Formula	Symmetry	Case	Functional	Remark	Calculated lowest direct band-gap energy E_dir [eV]
ordered Ge0.625Si0.375	P3m1	-	GW (G₀W₀@PBEsol)	-	0.856
BiSb	R3m	-	HSE06	doubtful: the gap is so narrow that the bands may be crossed or inverted	0.477
SnPbSeTe	P21/m	+2.4% biaxial strain in the (100) plane	HSE06	doubtful: the step to a band edge, which was taken from another method's bands, may not hold here	0.577
TiGe	F-43m	-	r2SCAN	-	0.472